At the transition-state theory on HSE06-D3(BJ)//r2SCAN+rVV10 level, the reaction N-H* + HfCl4 → N-HfCl3* + HCl at a full inhibitor layer of butanethiol (bound by BuSH + NH2* → C4H9S* + NH3; 3.8 per nm²), less one molecule per cell, on aminated monoclinic HfO2(001), with 3.8 bridging NH2 and 3.8 bridging OH per nm² (1.06 nm² cell, gas at 10 Pa) (remark: not checked against measurements; an unconfirmed saddle; the slab has a lower form; with estimated vibrations) shows a log10 of the rate constant of the reaction from the adsorbed state in s⁻¹ (250 °C) of -8.5.